Simulation summary

crystal	symmetry	case	functional	remark	isotropic ²⁹Si hyperfine parameter A_iso [MHz]	b(²⁹Si) (A∥ = a + 2b) [MHz]
4H-SiC	P63mc	interstitial Mo, 4H polytype, charge +3, spin 3/2, about C3v symmetry, nucleus: Si with 4 C at 1.87 to 1.88 Å, 3.97 Å from the atom with the most spin, mean of 3 alike	r²SCAN on HSE06 geometries	the ground state is unsure; the isotropic part lacks core polarization	4.97	0.12
diamond cubic Si	Fd-3m	Zn on Si's site next to interstitial Li, charge 0, spin 1/2, about C1 symmetry, nucleus: Si with 4 Si at 2.35 to 2.36 Å, 3.81 Å from the atom with the most spin	DD-PBE0 on HSE06 geometries	probably depends on the cell's size; the isotropic part lacks core polarization	-5.25	-3.10